Calculations on Sn3Hf3S6Te4Se2 (P3) with DFT (PBE) (remark: doubtful: it includes the strain energy of another functional's geometry) yield a SnHfS2Se2–SnHfS2Te2 mixing energy (P3m1 endmembers as reference) of 2.429 meV per atom.